DFT results

EAM (force field) run on TaNi2Au (Fmmm) finished: c44 = 85.68 GPa, Poisson's ratio (Voigt–Reuss–Hill average) = 0.418, longitudinal acoustic velocity (polycrystalline average) = 3.620 km s⁻¹, shear sound speed (polycrystalline) = 1.357 km s⁻¹, Debye temperature derived from elastic moduli = 190.4 K